Simulation summary

Calculations on a Zn atom (bonded to 4 O; 3.90 Å from the defect) at an O vacancy (charge +2; the missing O was bonded to 4 In; nearest metals In at 2.3 Å, In at 2.4 Å, In at 2.5 Å, In at 2.6 Å and Ga at 3.5 Å) in amorphous mixed oxide of indium, gallium and zinc in the atomic proportions 3:1:2 with LAK on r2SCAN geometries (remark: such values missed their lab check; a learned potential made the glass) yield a quadrupole coupling C_Q of ⁶⁷Zn of -18.5 MHz.
With HSE06, we obtain for Nb5B6 (space group Cmmm) (with the a axis shorter than b) (remark: not checked against measurements) a ballistic conductance per area (across the (001) plane) of 0.557 ×10¹⁵ S/m², a ballistic conductance per area (across the (100) plane) of 0.608 ×10¹⁵ S/m², a ballistic conductance per area (across the (010) plane) of 0.563 ×10¹⁵ S/m², a ballistic conductance per area (across the (110) plane) of 0.608 ×10¹⁵ S/m², a ballistic conductance per area (across the (101) plane) of 0.572 ×10¹⁵ S/m² and a ballistic conductance per area (across the (011) plane) of 0.556 ×10¹⁵ S/m².
With LAK on r2SCAN geometries, we obtain for an O atom (neighbours Zn at 1.95 Å (which has 4 O), In at 2.07 Å (5 O), In at 2.14 Å (6 O), In at 2.25 Å (5 O); 2.55 Å from the defect) at an O vacancy (charge 0; the missing O was bonded to 3 In and 1 Zn; nearest metals Zn at 1.6 Å, In at 2.0 Å, In at 2.0 Å, In at 2.9 Å and In at 3.1 Å) in amorphous In-Zn mixed oxide with a molar In-to-Zn ratio of 1:1 (remark: such values missed their lab check; a learned potential made the glass; the sign means little, as η is near 1) a quadrupole coupling C_Q of ¹⁷O of 1.44 MHz and a field-gradient asymmetry η of 0.99.
With RPBE//r2SCAN+rVV10, we obtain for the ligand transfer F* + Sn(acac)2 → acac* + SnF(acac), which hands acac to the added Zr atom (originally bonded to 6 F) on β-ZrF₄(100) with one ZrF₄ adunit (1.54 nm² cell) (remark: not checked against measurements) a reaction energy (from the separated reactants to the separated products, in the surface's lowest form found) of -0.67 eV.
With LAK on r2SCAN geometries, we obtain for an O atom (bonded to 1 Ga and 2 Zn; 3.57 Å from the defect) at an O vacancy (charge +2; the missing O was bonded to 4 Zn; nearest metals Zn at 1.9 Å, Zn at 2.0 Å, Zn at 2.2 Å, Zn at 2.5 Å and Zn at 3.4 Å) in amorphous mixed oxide of indium, gallium and zinc in the atomic proportions 1:1:4 (remark: such values missed their lab check; a learned potential made the glass; includes a lasting rearrangement of the glass) a quadrupole coupling C_Q of ¹⁷O of -2.94 MHz.
Calculations on the etch step (*O)3Si(OH) + H2O(g) → (*O)2Si(OH)2 + *OH (H2O breaking the Si-O back bond) on amorphous SiO₂ terminated with free OH groups at 1.4 per nm² (at the Si that starts bonded to O at 1.62, O at 1.64, O at 1.64 and O at 1.66 Å, whose 1.66 Å bond breaks, 1.45 nm² cell) with HSE06-D3(BJ)//r2SCAN+rVV10 with a ωB97M-V cluster correction (remark: r2SCAN+rVV10 missed its lab check on barriers; a higher saddle may lie on the way; one patch of a glass that a learned potential made; one site of one small amorphous model; other bonds change too; the barrier may be largely the molecule's release from another site; the surface is metastable, as it has a lower form) yield a transition-state energy (relative to the separated reactants) of 0.07 eV.
Calculations on C_O-H complex near the a-HfO₂/a-In₃GaZn₂O₈ interface (0.5 Å into the amorphous In3GaZn2O8 from interface 1) with r2SCAN (remark: one site in one model; includes a wider rearrangement of the stack; the passivant doesn't stay bonded at the defect; not checked against measurements) yield a binding energy (positive if bound) relative to a free H atom (charge +4 before and after) of 2.19 eV and a binding energy (positive if bound) relative to a free H atom (charge +3 before and after) of 3.21 eV.
Calculations on a surface S atom (bonded to H and 3 Zn; donating an H bond to Br; 0.2 Å below the adsorbate-free surface's top heavy atom) beside reacted HBr (split into Br (on Zn) and H (on S)) on bare zinc-blende ZnS(110) (coverage 0.82 per nm²) with r2SCAN on r2SCAN+rVV10 geometries (remark: other products may be lower) yield a Bader charge of S (ground state) of -0.71 e and a Bader charge of S (with the core hole, counting its charge) of -0.48 e.
Calculations on an O atom (bonded to 1 In and 2 Ga; 3.09 Å from the defect) at an O vacancy (charge +2; the missing O was bonded to 3 Ga; nearest metals Ga at 1.6 Å, Ga at 2.3 Å, Ga at 3.0 Å, Ga at 3.2 Å and Ga at 3.3 Å) in amorphous mixed oxide of indium, gallium and zinc in the atomic proportions 1:4:1 with r2SCAN (remark: such values missed their lab check; a learned potential made the glass; includes a lasting rearrangement of the glass) yield a quadrupole coupling C_Q of ¹⁷O of 3.68 MHz and a field-gradient asymmetry η of 0.68.
With r2SCAN+rVV10, we obtain for tin-doped HfO₂ in the polar Pca2_1 phase, Sn on 6.25% of cation sites ((111) film at +2% biaxial strain, one quasi-random Hf30Sn2O64 cell, uniform polarization reversal with the polar and spacer layers swapping roles) a volume per cation site (at the transition state) of 35.20 Å³ and a calculated band gap (at the transition state) of 5.01 eV.
Calculations on the Cl_O defect in monoclinic O₂Zr (charge +1, at a 3-fold site of O, C1 symmetry) with RPBE at r2SCAN's lattice yield a mean distance from Cl to 2 Zr neighbours (for the defect's Cl) of 2.438 Å.
With G0W0 from r2SCAN + r2SCAN relaxation energies, we obtain for the Mo_Ba defect in rhombohedral BaO₃Ti (space group R3m, rhombohedral) (remark: less sure for a partly filled d or f shell; a charge may not be stable; the host's gap is unsure; not converged with the cell's size; not checked against measurements) a transition level above valence band (+4/+3) of 1.81 eV.
Calculations on the ligand transfer F* + BCl3 → Cl* + BFCl2, which hands Cl to a top La atom (originally bonded to 9 F; already with 1 Cl in place of as many F) on LaF3(0001) (1.33 nm² cell) with RPBE//r2SCAN+rVV10 (remark: not checked against measurements; other bonds change too) yield a reaction energy (from the separated reactants to the separated products) of -0.43 eV, a reaction energy (from the separated reactants to the adsorbed products, before desorption) of -0.23 eV and a desorption energy of the gaseous product of -0.20 eV.
With r2SCAN-D4/SMD//B3LYP-D4, we obtain for the aqueous cleavage of the Si-N bond of SiF3-NHSiH3 (a cluster model of silicon nitride) by water (4 further explicit waters, in pure water, associative path) (remark: this method missed its lab check; in ωB97M-V/SMD it lies below a neighboring minimum, so is no barrier from that side) a Gibbs energy of the second transition state relative to the separated reactants (H transfer, 25 °C) of -5.1 kJ/mol.
Calculations on the reaction H2(g) + CH3* → H* + CH4(g) (exchange with a surface group; the molecule's H atom bonds to the surface group's C atom, and the rest of the molecule stays on the surface) at a surface In atom on otherwise unpassivated InSb(110) surface (a neighbouring Sb bears H, 1.80 nm² cell) with HSE06-D3(BJ)//r2SCAN+rVV10 (remark: not checked against measurements) yield an adsorption energy before reaction (negative if bound) of -0.11 eV, a reaction energy (from the separated reactants to the separated products) of -0.12 eV, a reaction energy (from the separated reactants to the adsorbed products, before desorption) of -0.38 eV and a desorption energy of the gaseous product of 0.25 eV.
Calculations on the aqueous equilibrium [Y(C2H3O2)(H2O)6]²⁺ + C2H3O2⁻ ⇌ [Y(C2H3O2)2(H2O)5]⁺ + H2O (ligand, in any protonation state: acetate) with r2SCAN-D4/SMD//B3LYP-D4 with no outer waters (remark: the same calculation in ωB97M-V/SMD missed its lab check; the method's mean absolute error on like measurements is 10.1 log units) yield a log10 of the binding constant at 25 °C of 8.5.
With HSE06, we obtain for N on O's site in anatase TiO2 (space group I41/amd) (net spin 1 μB at charge 0 and 0 μB at charge -1) (remark: one charge is never the lowest (negative U); such barriers missed their lab check, and real ones can be far lower) a classical capture barrier from the configuration-coordinate curves (electron capture at charge 0) of 0.14 eV and a Marcus capture barrier (electron capture at charge 0) of 0.14 eV.
With G0W0@ωB97X-D3(BJ)//ωB97X-D3(BJ), we obtain for gaseous B(tBu)Cl2 (name: (tert-butyl)dichloroborane) a binding energy of occupied level 7 (counted from the highest, with levels of like energy grouped) of 13.7 eV, a binding energy of occupied level 8 (counted from the highest, with levels of like energy grouped) of 14.2 eV, a binding energy of occupied level 9 (counted from the highest, with levels of like energy grouped) of 14.6 eV, a binding energy of occupied level 10 (counted from the highest, with levels of like energy grouped) of 15.4 eV, a binding energy of occupied level 11 (counted from the highest, with levels of like energy grouped) of 15.9 eV and a binding energy of occupied level 12 (counted from the highest, with levels of like energy grouped) of 16.9 eV.
With PBEsol on r2SCAN geometries, we obtain for the Snᵢ defect in nickel silicide (Ni₂Si) (space group Pnma, orthorhombic) (remark: not checked against measurements; it pushes an atom of Si off its site) a solution energy (against bulk Sn) of 5.07 eV.
With HSE06, we obtain for As on N's site next to interstitial Ga in wurtzite GaN (space group P63mc) (in its lowest form at each charge) (remark: not checked against measurements) a transition level above the valence band top at a hydrostatic volume change of -1.5% (+3/+1) of 2.080 eV, a transition level above the valence band top at a hydrostatic volume change of +1.5% (+3/+1) of 1.958 eV, a transition level above the valence band top at -2% biaxial strain in the (001) plane (+3/+1) of 2.125 eV, a transition level above the valence band top at +2% biaxial strain in the (001) plane (+3/+1) of 1.774 eV, a transition level above the valence band top at -1% strain under uniaxial stress along [100] in the most favourable orientation (+3/+1) of 1.955 eV and a transition level above the valence band top at +1% strain under uniaxial stress along [100] in the most favourable orientation (+3/+1) of 1.942 eV.
Calculations on the band of the Ge-H stretch of GeH bonded to three Ge (one mode per cell) at the reacting site after the step AsH3(g) → AsH2* + H* (at the two atoms of one dimer (bare Ge and bare Ge)) on clean Si(001)-2×1, with its top two layers of Ge (2.4 nm² cell) with PBEsol (remark: the product may have lower forms) yield a mean length of the stretching bonds of 1.548 Å.
Calculations on C on Ge's site next to P on Ge's site in diamond-cubic Ge (space group Fd-3m) (net spin 0 μB at charge +1 and 1 μB at charge 0) with HISS + one-dimensional multiphonon theory with HSE06 coupling (remark: a lower electronic state was found; the pair isn't bound at some charges; one vibration describes it poorly; other routes probably dominate; such values missed their lab check badly, and real capture can be far faster) yield a direct multiphonon capture cross-section at 300 K (hole capture at charge 0) of 2.4e-20 cm².
Calculations on the aqueous cleavage of the Ge-Si bond of GeH3-SiH3 (a cluster model of SiGe) by acid hydrolysis with H3O⁺ (3 further explicit waters, etchant at 1 mol/L, an alternative to the lowest path found, dissociative path) with DLPNO-CCSD(T)/CBS//B3LYP-D4 plus ωB97M-V/SMD solvation (remark: this method missed its lab check; rough, as a constrained structure stands in for a saddle; ωB97M-V's barriers for Ge and SiGe are far above those from measured etch rates) yield a Gibbs energy barrier at 25 °C (largest rise from the reactants or any minimum reached first) of 213.2 kJ/mol.
Calculations on the Ptᵢ defect in monoclinic As₂Se₃ (space group P2₁/c, monoclinic) with r2SCAN+rVV10 with HSE06 band edges (remark: a lower state may be missing) yield a zero phonon line (electron capture at charge +2) of 1.02 eV, a relaxation energy (electron capture at charge +2) of 0.24 eV and a classical barrier to nonradiative capture (electron capture at charge +2) of 0.64 eV.